{"compound": "(33-61)[1-100] symmetric tilt grain boundary of hcp Ru", "method": "r2SCAN meta-GGA", "remark": "this method missed its lab check", "grain-boundary energy γGB [J/m^2]": 1.679, "excess volume divided by interface area, δV [angstrom]": 0.22}
{"compound": "Σ29 (520)[001] symmetric tilt grain boundary in diamond-cubic C", "method": "HSE06 hybrid DFT", "remark": "not checked against measurements", "grain-boundary energy, γGB [J/m^2]": 3.473}